Simulation summary

At the PBEsol + non-self-consistent spin-orbit coupling on rescaled r2SCAN geometries level, a freestanding 1.46 nm (110) film of osmium monosilicide (OsSi) (space group Pm-3m) (7 atomic layers, 300 K, current along [001]) (remark: not checked against measurements) shows a G_ball/W (ΔE_F = -0.2 eV) of 12.5 G₀/nm, a G_ball/W (ΔE_F = -0.1 eV) of 12.4 G₀/nm, a G_ball/W (ΔE_F = +0.1 eV) of 10.2 G₀/nm and a G_ball/W (ΔE_F = +0.2 eV) of 10.1 G₀/nm.
According to PBEsol + non-self-consistent spin-orbit coupling on rescaled r2SCAN geometries, a freestanding 1.08 nm (0001) film of osmium (Os) (space group P63/mmc) (5 atomic layers, with 7.7 F atoms/nm² adsorbed in an ordered layer on the top face, 300 K, current along [1-100]) (remark: not checked against measurements) has a G_ball/W (ΔE_F = -0.2 eV) of 15.8 G₀/nm, a G_ball/W (ΔE_F = -0.1 eV) of 16.9 G₀/nm, a G_ball/W (ΔE_F = +0.1 eV) of 17.6 G₀/nm and a G_ball/W (ΔE_F = +0.2 eV) of 18.3 G₀/nm.
At the r²SCAN level, a freestanding 1.83 nm (101) film of titanium trialuminide (Al3Ti) (space group I4/mmm) (D022 structure, 21 atomic layers, both faces Al-terminated and cut 0.87 Å above the next Al layer, 300 K, current along [1-1-1]) (remark: not checked against measurements) shows a G_ball/W (ΔE_F = -0.2 eV) of 11.6 G₀/nm, a G_ball/W (ΔE_F = -0.1 eV) of 10.8 G₀/nm, a G_ball/W (ΔE_F = +0.1 eV) of 8.40 G₀/nm and a G_ball/W (ΔE_F = +0.2 eV) of 7.56 G₀/nm.
According to PBEsol + non-self-consistent spin-orbit coupling on rescaled r2SCAN geometries, a free-standing 1.76 nm thick (100) film of TaN (space group Fm-3m) (8 atomic layers, 300 K, current along [001]) (remark: not checked against measurements) has a G_ball/W (ΔE_F = -0.2 eV) of 22.0 G₀/nm, a G_ball/W (ΔE_F = -0.1 eV) of 22.2 G₀/nm, a G_ball/W (ΔE_F = +0.1 eV) of 22.8 G₀/nm and a G_ball/W (ΔE_F = +0.2 eV) of 22.3 G₀/nm.
At the RPBE on rescaled r2SCAN geometries level, a freestanding 1.1 nm (0001) film of niobium disilicide (NbSi2) (space group P6222) (5 atomic layers, 300 K, current along [11-20]) (remark: not checked against measurements) shows a G_ball/W (ΔE_F = -0.2 eV) of 7.29 G₀/nm, a G_ball/W (ΔE_F = -0.1 eV) of 7.83 G₀/nm, a G_ball/W (ΔE_F = +0.1 eV) of 7.02 G₀/nm and a G_ball/W (ΔE_F = +0.2 eV) of 6.83 G₀/nm.
At the RPBE on rescaled r2SCAN geometries level, a free-standing 0.44 nm thick (110) film of Os2Al3 (space group I4/mmm) (2 atomic layers, 300 K, current along [1-1-1]) (remark: not checked against measurements) shows a ballistic conductance per unit width of 2.32 G₀/nm, a ballistic Landauer conductance per cross-sectional area G/A of 0.404 ×10¹⁵ S/m², a ballistic G/A as a fraction of the bulk value of 1.35 and a CRTA conductivity divided by the bulk value at identical τ of 1.01.
At the PBEsol level, a free-standing 1.7 nm thick (10-10) film of Co (space group P63/mmc) (16 atomic layers, both faces Co-terminated and cut 0.71 Å above the next layer, 300 K, current along [1-210]) (remark: not checked against measurements) shows a ballistic conductance per unit width of 25.0 G₀/nm, a ballistic Landauer conductance per cross-sectional area G/A of 1.14 ×10¹⁵ S/m², a ballistic G/A as a fraction of the bulk value of 1.02, a CRTA conductivity divided by the bulk value at identical τ of 1.02 and a majority-spin ballistic conductance fraction G_maj/(G_maj + G_min) of 45 %.
According to PBEsol on rescaled r2SCAN geometries, a freestanding 2.95 nm (10-11) film of rhenium (Re) (space group P63/mmc) (28 atomic layers, both faces Re-terminated and cut 0.35 Å above the next layer, 300 K, current along [1-210]) (remark: not checked against measurements) has a G_ball/W (ΔE_F = -0.2 eV) of 36.7 G₀/nm, a G_ball/W (ΔE_F = -0.1 eV) of 36.3 G₀/nm, a G_ball/W (ΔE_F = +0.1 eV) of 36.2 G₀/nm and a G_ball/W (ΔE_F = +0.2 eV) of 36.2 G₀/nm.
At the RPBE on rescaled r2SCAN geometries level, a freestanding 1.34 nm (001) film of intermetallic Cu3Al (space group Pmmn) (with the a axis shorter than b, 12 atomic layers, both faces Al/Cu-terminated and cut 0.77 Å above the next Cu layer, 300 K, current along [100]) (remark: not checked against measurements) shows a G_ball/W (ΔE_F = -0.2 eV) of 14.1 G₀/nm, a G_ball/W (ΔE_F = -0.1 eV) of 14.3 G₀/nm, a G_ball/W (ΔE_F = +0.1 eV) of 15.2 G₀/nm and a G_ball/W (ΔE_F = +0.2 eV) of 14.7 G₀/nm.
According to r²SCAN, a freestanding 4.01 nm (110) film of ruthenium monoaluminide (RuAl) (space group Pm-3m) (19 atomic layers, 300 K, current along [001]) (remark: not checked against measurements; a slightly lower magnetic state may exist) has a ballistic conductance per unit width of 62.7 G₀/nm, a ballistic Landauer conductance per cross-sectional area G/A of 1.21 ×10¹⁵ S/m², a ballistic G/A as a fraction of the bulk value of 0.957 and a CRTA conductivity divided by the bulk value at identical τ of 0.820.
According to RPBE on rescaled r2SCAN geometries, a freestanding 0.66 nm (112) film of niobium monophosphide (NbP) (space group I41md) (6 atomic layers, unlike faces with the top one Nb-terminated, with 3.4 F atoms/nm² adsorbed in an ordered layer on the top face, 300 K, current along [1-10]) (remark: not checked against measurements; functionals differ widely on its moments) has a G_ball/W (ΔE_F = -0.2 eV) of 1.40 G₀/nm, a G_ball/W (ΔE_F = -0.1 eV) of 1.96 G₀/nm, a G_ball/W (ΔE_F = +0.1 eV) of 3.43 G₀/nm and a G_ball/W (ΔE_F = +0.2 eV) of 3.36 G₀/nm.
At the r²SCAN level, a freestanding 1.94 nm (100) film of iridium monosilicide (IrSi) (space group Pnma) (21 atomic layers, both faces Si-terminated and cut 1.00 Å above the next Ir layer, 300 K, current along [001]) (remark: not checked against measurements) shows a ballistic conductance per unit width of 9.21 G₀/nm, a ballistic Landauer conductance per cross-sectional area G/A of 0.367 ×10¹⁵ S/m², a ballistic G/A as a fraction of the bulk value of 1.15 and a CRTA conductivity divided by the bulk value at identical τ of 1.08.
According to PBEsol on rescaled r2SCAN geometries, a free-standing 1.27 nm thick (10-10) film of Ti (space group P63/mmc) (10 atomic layers, both faces Ti-terminated and cut 0.85 Å above the next layer, 300 K, current along [0001]) (remark: not checked against measurements; functionals differ widely on its moments) has a G_ball/W (ΔE_F = -0.2 eV) of 6.63 G₀/nm, a G_ball/W (ΔE_F = -0.1 eV) of 7.55 G₀/nm, a G_ball/W (ΔE_F = +0.1 eV) of 10.7 G₀/nm and a G_ball/W (ΔE_F = +0.2 eV) of 12.2 G₀/nm.
According to PBEsol on rescaled r2SCAN geometries, a freestanding 0.21 nm (100) film of dimolybdenum nitride (Mo2N) (space group I41/amd) (1 atomic layer, 300 K, current along [001]) (remark: not checked against measurements) has a G_ball/W (ΔE_F = -0.2 eV) of 2.77 G₀/nm, a G_ball/W (ΔE_F = -0.1 eV) of 2.59 G₀/nm, a G_ball/W (ΔE_F = +0.1 eV) of 2.15 G₀/nm and a G_ball/W (ΔE_F = +0.2 eV) of 1.77 G₀/nm.
At the RPBE on rescaled r2SCAN geometries level, a freestanding 1.67 nm (100) film of platinum dialuminide (PtAl2) (space group Fm-3m) (11 atomic layers, both faces Al-terminated, 300 K, current along [011]) (remark: not checked against measurements) shows a G_ball/W (ΔE_F = -0.2 eV) of 16.1 G₀/nm, a G_ball/W (ΔE_F = -0.1 eV) of 15.9 G₀/nm, a G_ball/W (ΔE_F = +0.1 eV) of 16.2 G₀/nm and a G_ball/W (ΔE_F = +0.2 eV) of 16.6 G₀/nm.
At the PBEsol on rescaled r2SCAN geometries level, a free-standing 1.2 nm thick (10-10) film of Al3Ir (space group P63/mmc) (10 atomic layers, both faces Al-terminated, 300 K, current along [0001]) (remark: not checked against measurements; partly reconstructed from the ideal cut) shows a G_ball/W (ΔE_F = -0.2 eV) of 3.09 G₀/nm, a G_ball/W (ΔE_F = -0.1 eV) of 2.70 G₀/nm, a G_ball/W (ΔE_F = +0.1 eV) of 3.41 G₀/nm and a G_ball/W (ΔE_F = +0.2 eV) of 3.81 G₀/nm.
According to PBEsol on rescaled r2SCAN geometries, a freestanding 0.68 nm (11-20) film of ruthenium metal (Ru) (space group P63/mmc) (5 atomic layers, with 5 F atoms/nm² adsorbed in an ordered layer on the top face, 300 K, current along [0001]) (remark: not checked against measurements; functionals differ widely on its moments) has a G_ball/W (ΔE_F = -0.2 eV) of 7.80 G₀/nm, a G_ball/W (ΔE_F = -0.1 eV) of 8.68 G₀/nm, a G_ball/W (ΔE_F = +0.1 eV) of 9.31 G₀/nm and a G_ball/W (ΔE_F = +0.2 eV) of 9.51 G₀/nm.
According to r²SCAN, a free-standing 1.77 nm thick (111) film of RuSi (space group Pm-3m) (21 atomic layers, both faces Si-terminated, 300 K, current along [10-1]) (remark: not checked against measurements) has a ballistic conductance per unit width of 10.9 G₀/nm, a ballistic Landauer conductance per cross-sectional area G/A of 0.477 ×10¹⁵ S/m², a ballistic G/A as a fraction of the bulk value of 1.11 and a CRTA conductivity divided by the bulk value at identical τ of 0.860.
According to PBEsol on rescaled r2SCAN geometries, a freestanding 0.84 nm (110) film of zirconium disilicide (ZrSi2) (space group Cmcm) (14 atomic layers, both faces Si-terminated and cut 0.37 Å above the next Si layer, 300 K, current along [001]) (remark: not checked against measurements) has a G_ball/W (ΔE_F = -0.2 eV) of 4.80 G₀/nm, a G_ball/W (ΔE_F = -0.1 eV) of 3.92 G₀/nm, a G_ball/W (ΔE_F = +0.1 eV) of 4.60 G₀/nm and a G_ball/W (ΔE_F = +0.2 eV) of 3.63 G₀/nm.
At the PBEsol on rescaled r2SCAN geometries level, a freestanding 0.4 nm (001) film of diplatinum silicide (Pt2Si) (space group I4/mmm) (3 atomic layers, both faces Si-terminated, 300 K, current along [110]) (remark: not checked against measurements) shows a G_ball/W (ΔE_F = -0.2 eV) of 1.68 G₀/nm, a G_ball/W (ΔE_F = -0.1 eV) of 1.49 G₀/nm, a G_ball/W (ΔE_F = +0.1 eV) of 1.60 G₀/nm and a G_ball/W (ΔE_F = +0.2 eV) of 1.64 G₀/nm.
At the PBEsol + non-self-consistent spin-orbit coupling on rescaled r2SCAN geometries level, a freestanding 3.06 nm (11-20) film of tungsten monocarbide (WC) (space group P-6m2) (21 atomic layers, 300 K, current along [0001]) (remark: not checked against measurements; functionals differ widely on its moments) shows a G_ball/W (ΔE_F = -0.2 eV) of 12.0 G₀/nm, a G_ball/W (ΔE_F = -0.1 eV) of 12.0 G₀/nm, a G_ball/W (ΔE_F = +0.1 eV) of 13.0 G₀/nm and a G_ball/W (ΔE_F = +0.2 eV) of 12.7 G₀/nm.
At the PBEsol on rescaled r2SCAN geometries level, a freestanding 3.02 nm (111) film of intermetallic ScAl (space group Pm-3m) (31 atomic layers, both faces Al-terminated, 300 K, current along [10-1]) (remark: not checked against measurements) shows a ballistic conductance per unit width of 9.49 G₀/nm, a ballistic Landauer conductance per cross-sectional area G/A of 0.246 ×10¹⁵ S/m², a ballistic G/A as a fraction of the bulk value of 0.644 and a CRTA conductivity divided by the bulk value at identical τ of 0.432.
At the r²SCAN level, a freestanding 3.16 nm (010) film of hafnium disilicide (HfSi2) (space group Cmcm) (21 atomic layers, both faces Si-terminated and cut 2.10 Å above the next Hf layer, 300 K, current along [001]) (remark: not checked against measurements) shows a ballistic conductance per unit width of 16.4 G₀/nm, a ballistic Landauer conductance per cross-sectional area G/A of 0.403 ×10¹⁵ S/m², a ballistic G/A as a fraction of the bulk value of 0.966 and a CRTA conductivity divided by the bulk value at identical τ of 0.903.
At the r²SCAN level, a freestanding 1.7 nm (110) film of purple gold (AuAl2) (space group Fm-3m) (8 atomic layers, 300 K, current along [1-10]) (remark: not checked against measurements) shows a ballistic conductance per unit width of 15.1 G₀/nm, a ballistic Landauer conductance per cross-sectional area G/A of 0.691 ×10¹⁵ S/m², a ballistic G/A as a fraction of the bulk value of 0.969 and a CRTA conductivity divided by the bulk value at identical τ of 0.808.
According to RPBE on rescaled r2SCAN geometries, a freestanding 1.24 nm (010) film of titanium disilicide (TiSi2) (space group Fddd) (with a the shortest axis and c the longest, 18 atomic layers, both faces Si-terminated and cut 0.72 Å above the next Ti layer, with 4.9 F atoms/nm² adsorbed in an ordered layer on the top face, 300 K, current along [10-1]) (remark: not checked against measurements) has a G_ball/W (ΔE_F = -0.2 eV) of 6.19 G₀/nm, a G_ball/W (ΔE_F = -0.1 eV) of 5.85 G₀/nm, a G_ball/W (ΔE_F = +0.1 eV) of 5.03 G₀/nm and a G_ball/W (ΔE_F = +0.2 eV) of 4.62 G₀/nm.
According to r²SCAN, a freestanding 0.8 nm (11-20) film of intermetallic Ni2Al3 (space group P-3m1) (4 atomic layers, 300 K, current along [1-100]) (remark: not checked against measurements) has a G_ball/W (ΔE_F = -0.2 eV) of 7.21 G₀/nm, a G_ball/W (ΔE_F = -0.1 eV) of 6.72 G₀/nm, a G_ball/W (ΔE_F = +0.1 eV) of 7.53 G₀/nm and a G_ball/W (ΔE_F = +0.2 eV) of 7.46 G₀/nm.
At the PBEsol on rescaled r2SCAN geometries level, a freestanding 0.63 nm (110) film of tantalum monocarbide (TaC) (space group Fm-3m) (4 atomic layers, 300 K, current along [1-10]) (remark: not checked against measurements) shows a ballistic conductance per unit width of 6.21 G₀/nm, a ballistic Landauer conductance per cross-sectional area G/A of 0.766 ×10¹⁵ S/m², a ballistic G/A as a fraction of the bulk value of 0.708 and a CRTA conductivity divided by the bulk value at identical τ of 0.467.
According to RPBE on rescaled PBEsol geometries, a freestanding 1.13 nm (111) film of platinum (Pt) (space group Fm-3m) (5 atomic layers, with 7.5 F atoms/nm² adsorbed in an ordered layer on the top face, 300 K, current along [10-1]) (remark: not checked against measurements) has a ballistic conductance per unit width of 21.3 G₀/nm, a ballistic Landauer conductance per cross-sectional area G/A of 1.43 ×10¹⁵ S/m², a ballistic G/A as a fraction of the bulk value of 0.711, a CRTA conductivity divided by the bulk value at identical τ of 0.449 and a G_bal/G_bal,clean along the same crystal direction of 0.772.
At the PBEsol on rescaled r2SCAN geometries level, a freestanding 1.43 nm (001) film of intermetallic Ru2Al3 (space group I4/mmm) (10 atomic layers, both faces Al-terminated and cut 1.26 Å above the next Ru layer, 300 K, current along [010]) (remark: not checked against measurements) shows a G_ball/W (ΔE_F = -0.2 eV) of 10.3 G₀/nm, a G_ball/W (ΔE_F = -0.1 eV) of 9.58 G₀/nm, a G_ball/W (ΔE_F = +0.1 eV) of 8.63 G₀/nm and a G_ball/W (ΔE_F = +0.2 eV) of 8.17 G₀/nm.
At the r²SCAN level, a freestanding 1.13 nm (11-20) film of molybdenum monophosphide (MoP) (space group P-6m2) (7 atomic layers, with 5.6 F atoms/nm² adsorbed in an ordered layer on the top face, 300 K, current along [1-100]) (remark: not checked against measurements; magnetic here, unlike the bulk, perhaps spuriously; functionals differ widely on its moments) shows a ballistic conductance per unit width of 3.20 G₀/nm, a ballistic Landauer conductance per cross-sectional area G/A of 0.219 ×10¹⁵ S/m², a ballistic G/A as a fraction of the bulk value of 0.369, a CRTA conductivity divided by the bulk value at identical τ of 0.174, a majority-spin ballistic conductance fraction G_maj/(G_maj + G_min) of 51 % and a G_bal/G_bal,clean along the same crystal direction of 0.736.
At the RPBE on rescaled r2SCAN geometries level, a freestanding 0.2 nm (11-20) film of intermetallic Cu2Al3 (space group P-3m1) (1 atomic layer, 300 K, current along [0001]) (remark: not checked against measurements) shows a ballistic conductance per unit width of 3.56 G₀/nm, a ballistic Landauer conductance per cross-sectional area G/A of 1.32 ×10¹⁵ S/m², a ballistic G/A as a fraction of the bulk value of 2.15 and a CRTA conductivity divided by the bulk value at identical τ of 1.84.
According to RPBE on rescaled r2SCAN geometries, a freestanding 3.1 nm (0001) film of intermetallic Pd2Al3 (space group P-3m1) (30 atomic layers, both faces Al-terminated and cut 1.02 Å above the next Pd layer, 300 K, current along [11-20]) (remark: not checked against measurements) has a G_ball/W (ΔE_F = -0.2 eV) of 22.7 G₀/nm, a G_ball/W (ΔE_F = -0.1 eV) of 22.9 G₀/nm, a G_ball/W (ΔE_F = +0.1 eV) of 20.2 G₀/nm and a G_ball/W (ΔE_F = +0.2 eV) of 20.2 G₀/nm.